cubic Ba$_{2}$AgReO$_{6}$ (Fm$\bar{3}$m) by GLLB-SC => calculated ΔE$_{g}$ (smallest vertical gap minus band gap, GLLB-SC) 0.08 eV
Ca3Ta2O8 (P1) by GLLB-SC => calculated ΔE$_{g}$ (smallest vertical gap minus band gap, GLLB-SC) 0.00 eV
In2ZrI6 (P21/c) by GLLB-SC => calculated ΔE$_{g}$ (smallest vertical gap minus band gap, GLLB-SC) 0.04 eV
monoclinic CsTl$_{3}$F$_{4}$ (Cm) by GLLB-SC => calculated ΔE$_{g}$ (smallest vertical gap minus band gap, GLLB-SC) 0.01 eV
hexagonal Sr$_{4}$OI$_{6}$ (P6$_{3}$mc) by GLLB-SC => calculated ΔE$_{g}$ (smallest vertical gap minus band gap, GLLB-SC) 0.00 eV